First-principles data

a (100)-oriented Zn5S4Te surface in I-4m2, no. 119 (7.7 Å film) was studied in LDA, where its surface energy per unit area equals 0.5 J m-2.

Within GGA-PBEsol, the La_i^0 defect in IrLaSi3 in I4mm, no. 107 (25-atom cell, from the pure elements) is found to have a defect formation energy of 6.0 eV.

ZnMg3Si2O8 in P-3m1, no. 164 was studied in GGA-PBEsol, where its electron effective mass m* equals 0.38 m0.

Within GGA-PBEsol, Co3FeSi4 in R3, no. 146 is found to have a magnetization M of 0.1 μB/atom.